DFT results

## dehydrated amorphous SiO2 with strained, exposed Si sites and 1.4 free OH/nm², N atom (in C4H13N2Si; bonded to 2 C and Si; one of 2 alike) of reacted SiH(NMe2)3 (split into C4H13N2Si (on O) and C2H6N (on Si)), adsorbed at a surface density of 0.69 × 10¹⁴ per cm²
PBEsol ΔSCF on r²SCAN+rVV10 geometries results
remark: its lab check passed, but had no case like this; one small patch, and a learned potential made the glass; the surface is metastable, as it has a lower form; other products may be lower
N 1s binding energy (referenced to the vacuum level of the adsorbate-free surface, calibrated to one measured line): 404.27 eV

## β-Si3N4 (0001) with surface densities of 6.0 nm⁻² for NH2 and 6.0 nm⁻² for NH, surface N atom (bonded to Si, and to Mo of the adsorbate; accepting an H bond from N; level with the adsorbate-free surface's top heavy atom) beside the adsorbed product of the step N-H* + MoCl5 → N-MoCl4* + HCl, adsorbed at a surface density of 0.67 × 10¹⁴ per cm²
r²SCAN ΔSCF on r²SCAN+rVV10 geometries results
remark: its lab check passed, but had no case like this; the product may have lower forms
N 1s binding energy (referenced to the vacuum level of the adsorbate-free surface, calibrated to one measured line): 401.10 eV
N 1s CLS relative to the substrate component: 0.68 eV
initial-state component of the N 1s binding energy shift with respect to the substrate line: 1.22 eV
relaxation contribution to the N 1s chemical shift with respect to the substrate peak: -0.54 eV